Task: estimate the r²SCAN+rVV10 result for (1-ethyl-1,4-cyclohexadiene)(ethylbenzene)ruthenium adsorbed on a full inhibitor layer of acetic acid (bound by AcOH → C2H3O2* + ½ H2; 5.6 per nm²) on clean TiN(100) (slab cell with a surface area of 1.78 nm²) (remark: its electronic state is in doubt).
Answer: interatomic distance of the closest molecule–inhibitor hydrogen–hydrogen pair 2.07 Å, h(Ru) of the precursor above the uppermost heavy atom of the unperturbed layer 2.8 Å and net Bader charge of the adsorbed molecule 0.03 e

Task: estimate the r²SCAN+rVV10 result for methoxo(methyl)bis(methylcyclopentadienyl)hafnium adsorbed on a full inhibitor layer of butylphosphonic acid (bound by BuPO3H2 → PC4H10O3* + ½ H2; 5.4 per nm²) on bare Cu(111) (1.48 nm² cell).
Answer: interatomic distance of the closest molecule–inhibitor hydrogen–hydrogen pair 2.26 Å, h(Hf) of the precursor above the uppermost heavy atom of the unperturbed layer 4.1 Å and net Bader charge of the adsorbed molecule 0.00 e

Task: estimate the r²SCAN+rVV10 result for (cyclopentadienyl)tris(dimethylamido)hafnium adsorbed on a full inhibitor layer of ethanethiol (bound by EtSH → C2H5S* + ½ H2; 6.1 per nm²), less one molecule per cell, on clean W(110) (slab cell with a surface area of 1.48 nm²).
Answer: interatomic distance of the closest molecule–inhibitor hydrogen–hydrogen pair 2.18 Å, h(Hf) of the precursor above the uppermost heavy atom of the unperturbed layer 3.2 Å and net Bader charge of the adsorbed molecule 0.01 e

Q: What does r²SCAN+rVV10 give for (cyclopentadienyl)tris(dimethylamido)hafnium adsorbed on a full inhibitor layer of butyltrihydroxysilane (bound by Si(nBu)(OH)3 + OH* → SiC4H11O3* + H2O; 4.2 per nm²) on amorphous HfO<sub>2</sub> with 6.7 OH/nm² (slab cell with a surface area of 1.19 nm²) (remark: one patch of a glass that a learned potential made; the reference layer relaxed to a lower form)?
A: The interatomic distance of the closest molecule–inhibitor hydrogen–hydrogen pair is 2.08 Å, the h(Hf) of the precursor above the uppermost heavy atom of the unperturbed layer is 0.9 Å and the net Bader charge of the adsorbed molecule is 0.02 e.

Task: estimate the r²SCAN+rVV10 result for tetrakis(dimethylamido)hafnium adsorbed on a full inhibitor layer of ethanethiol (bound by EtSH → C2H5S* + ½ H2; 6.3 per nm²), less one molecule per cell, on clean Ru(0001) (slab cell with a surface area of 1.57 nm²).
Answer: interatomic distance of the closest molecule–inhibitor hydrogen–hydrogen pair 2.23 Å, h(Hf) of the precursor above the uppermost heavy atom of the unperturbed layer 3.7 Å and net Bader charge of the adsorbed molecule 0.01 e

Task: estimate the r²SCAN+rVV10 result for bis(ethylcyclopentadienyl)ruthenium adsorbed on a full inhibitor layer of tris(dimethylamino)(methyl)silane (bound by SiMe(NMe2)3 + H* → SiC5H15N2* + C2H7N; 1.4 per nm²) on amorphous SiO<sub>2</sub> with 4.1 OH/nm² (slab cell with a surface area of 1.45 nm²) (remark: one patch of a glass that a learned potential made; the slab has a lower form).
Answer: interatomic distance of the closest molecule–inhibitor hydrogen–hydrogen pair 2.11 Å, h(Ru) of the precursor above the uppermost heavy atom of the unperturbed layer 0.2 Å and net Bader charge of the adsorbed molecule 0.02 e

Q: What does r²SCAN+rVV10 give for tricarbonyl(cycloheptatriene)molybdenum adsorbed on a full inhibitor layer of butylphosphonic acid (bound by BuPO3H2 + OH* → PC4H10O3* + H2O; 5.4 per nm²), less one molecule per cell, on amorphous Al<sub>2</sub>O<sub>3</sub> with 7.2 OH/nm² (slab cell with a surface area of 1.11 nm²) (remark: one patch of a glass that a learned potential made; the reference layer relaxed to a lower form; the slab has a lower form)?
A: The interatomic distance of the closest molecule–inhibitor hydrogen–hydrogen pair is 2.13 Å, the h(Mo) of the precursor above the uppermost heavy atom of the unperturbed layer is 0.2 Å and the net Bader charge of the adsorbed molecule is 0.00 e.

Task: estimate the r²SCAN+rVV10 result for bis(ethylbenzene)molybdenum adsorbed on a full inhibitor layer of butanethiol (bound by BuSH → C4H9S* + ½ H2; 5.9 per nm²) on bare Mo(110) (1.54 nm² cell).
Answer: interatomic distance of the closest molecule–inhibitor hydrogen–hydrogen pair 2.16 Å, h(Mo) of the precursor above the uppermost heavy atom of the unperturbed layer 4.6 Å and net Bader charge of the adsorbed molecule 0.01 e